Calculated properties

[r2SCAN+rVV10] α-cristobalite SiO2(101) surface with 4.9 single silanol groups per nm², band of the bend of OH bonded to Hf (one mode per cell) at the reacting site after the step Hf-O-H* + Ti(OMe)4 → Hf-O-Ti(OMe)3* + MeOH (earlier: HfCl4 binds at O-H and loses Cl as HCl, then H2O replaces the grafted group's Cl with OH, releasing HCl (three times)), 1.6 nm² supercell (remark: such values missed their lab check in r2SCAN+rVV10; the product may have lower forms; less sure, as it couples to atoms that were held): harmonic wavenumber = 423 cm-1, harmonic wavenumber with D in place of H = 341 cm-1
[r2SCAN] ceria (CeO2), Be incorporated on the Ce sublattice (remark: the spin is unsure): unpaired electrons (charge +4) = 2, unpaired electrons (charge +3) = 1, unpaired electrons (charge +2) = 0.0, unpaired electrons (charge -2) = 0.0, local moment on the Be atom (charge +4, in its PAW sphere) = -0.01 μB, local moment on the Be atom (charge +3, in its PAW sphere) = -0.01 μB
[rev-vdW-DF2] Ru(Me-amd)2(CO)2 adsorbed on Ru(0001) precovered with 7.5 O per nm², 1.59 nm² cell, Me-amd: N,N'-dimethylacetamidinate: net Bader charge on the adsorbate = -0.40 e, work function change on adsorption = -1.36 eV, highest harmonic wavenumber of the adsorbate = 3105 cm-1
[transition-state theory on RPBE//r2SCAN+rVV10] H-terminated Si(111) (one H per surface Si atom), etch step (*Si)GeI3 + H2O(g) → *SiH + GeI3(OH)(g) (H2O breaking the last Ge-Si back bond), 1.15 nm² supercell (remark: r2SCAN+rVV10 missed its lab check on barriers; a lower path may exist; a structure isn't fully relaxed): log10 of the rate of crossing the barrier in s⁻¹ (from the gas at 1 Torr, per free site, 25 °C) = -27.6, log10 of the rate of crossing the barrier in s⁻¹ (from the gas at 1 Torr, per free site, 250 °C) = -14.6, log10 of the rate of crossing the barrier in s⁻¹ (from the gas at 1 Torr, per free site, 600 °C) = -7.5
[r2SCAN] β-Si3N4, C incorporated on the Si sublattice paired with C incorporated on the Si sublattice, total magnetization (μB): 0 for q = 0, 1 for q = -1, metastable minimum for q = 0 (remark: one charge is never the lowest (negative U); the pair isn't bound at some charges; such energies were too low in their lab check): vertical emission energy if radiative (electron capture at charge 0) = 1.87 eV, vertical photoionization energy (electron release from charge -1) = 3.54 eV, vertical emission energy if radiative (hole capture at charge -1) = 1.45 eV, vertical photoionization energy (hole release from charge 0) = 3.11 eV
[RPBE//rev-vdW-DF2] CH3OH_ad on the rhodium (111) facet already bearing Cp ligands at a surface density of 1.9 nm⁻², 1.57 nm² surface supercell (remark: the same calculation in rev-vdW-DF2 missed its lab check on clean surfaces): adsorption energy (negative if bound) = 0.00 eV
[DD-PBE0 on HSE06 geometries] ZB GaAs, Ga antisite on the As site paired with Si incorporated on the As sublattice, charge 0, spin 1/2, about C1 symmetry, nucleus: As with 4 Ga at 2.45 to 2.47 Å, 4.01 Å from the atom with the most spin (remark: sensitive to the k-mesh; the isotropic part lacks core polarization): isotropic ⁷⁵As hyperfine coupling a = 23.7 MHz, axial ⁷⁵As hyperfine coupling b (A∥ = a + 2b) = 24.2 MHz
[rev-vdW-DF2] reaction Hf(cyclo[CCHCHCHCH])(Cp)* → Hf(Cp)* + cyclo[CCHCHCHCH]* on Hf/N-terminated HfN(100) (remark: this method missed its lab check; DFT didn't follow the whole path): activation barrier from the adsorbed reactant = 1.67 eV
[optB88-vdW//rev-vdW-DF2] the reaction W(CH3)6(g) + 3 CH3CH(CH3)OH(g) → W(s) + 3 CH3C(CH3)O(g) + 6 CH4(g) (remark: this method missed its lab check, putting depositions too far uphill): electronic reaction energy = -4.93 eV, reaction free energy with each gas at 1 bar (200 °C) = -8.60 eV, reaction free energy with each gas at 1 bar (300 °C) = -9.29 eV, reaction free energy with each gas at 1 bar (400 °C) = -9.97 eV
[r2SCAN+rVV10] charge-compensated Sr-doped tetragonal Hf0.25Zr0.75O2 (P42/nmc) with Sr on 6.25% of cation sites and vacancies on 3.12% of O sites, fully relaxed Zr23Hf7Sr2O62 supercell, one special quasi-random structure (remark: not checked against measurements; the tetragonal cell is distorted, and is tetragonal only on average; nearer to cubic than to tetragonal): Hill bulk modulus = 205 GPa, Hill shear modulus = 88 GPa
[LAK on r2SCAN geometries] amorphous oxide with a metal composition of In:Ga:Zn = 1:1:4, Zn atom (bonded to 4 O; to 5 O without the defect; 3.87 Å from the defect) at interstitial H (charge -1; as a hydroxyl; nearest metals Ga at 2.4 Å, Ga at 2.6 Å, Ga at 2.6 Å, Zn at 2.7 Å and Zn at 2.8 Å) (remark: such values missed their lab check; a learned potential made the glass; it may ionize in a larger cell; metals trap two of the electrons, and in HSE06 such forms are almost never as stable as charge +1; includes a lasting rearrangement of the glass): quadrupole coupling C_Q of ⁶⁷Zn = -14.6 MHz
[HSE06 ΔSCF] a-SiO2/a-InGaZnO4 stack, O atom (bonded to 1 Ga at 1.84 Å, 1 Zn at 2.16 Å and 2 In at 2.22 to 2.44 Å; 2.8 Å from the defect's centre; 3.8 Å into the amorphous InGaZnO4 from the interface) at interstitial O (charge -2; 3.6 Å into the amorphous InGaZnO4 from the interface) in a stack (remark: atoms' shifts narrowly missed their lab check; one small model of the interface; includes a wider rearrangement of the stack): core-level O 1s binding-energy shift (relative to the same atom without the defect) = -0.46 eV
[r2SCAN on r2SCAN+rVV10 geometries] α-Al2O3 (0001) (hydroxylated, bridging OH: 15.3 nm⁻²), surface O atom (bonded to H and 2 Al, and to Cr of the adsorbate; donating 2 H bonds to O; 0.2 Å above the adsorbate-free surface's top heavy atom) beside the adsorbed product of the step Cr(CO)6 → Cr(CO)5* + CO, coverage = 0.73/nm2 (remark: the product may have lower forms): Bader charge of O (ground state) = -1.46 e, Bader charge of O (with the core hole, counting its charge) = -0.92 e
[optB86b-vdW on r2SCAN geometries] NbSi2 (P6222), Ru migration by the vacancy mechanism, on Nb's site, paired with a vacancy of Nb (remark: not checked against measurements; an upper bound; activation energies built on it missed their lab check): migration barrier (along [001]) = 4.97 eV, upper bound on the migration barrier (in all three dimensions) = 5.31 eV, top of the highest hop in which the guest moves (above the lowest guest-vacancy pair) = 4.08 eV
[r2SCAN on HSE06 geometries] HfSiO4 (I41/amd), Y on Hf's site next to a vacancy of O, charge 0, spin 1/2, about Cs symmetry, nucleus: O with 1 Si at 1.62 Å, 1 Hf at 2.11 Å and 1 Y at 2.33 Å, 3.5 Å from the atom with the most spin, mean of 2 alike (remark: this charge is never the stable one; in a test radical the isotropic part was over 25% off the all-electron value): isotropic ¹⁷O hyperfine coupling a = -5.02 MHz, axial ¹⁷O hyperfine coupling b (A∥ = a + 2b) = -2.12 MHz
[DD-RSH-CAM + a hydrogenic model with r2SCAN's band mass] B1 PbS, Br incorporated on the S sublattice (remark: spin-orbit coupling matters here, and is left out; this method missed its lab check): transition level above valence band (+1/0) = 0.59 eV, transition level below conduction band (+1/0) = 0.00 eV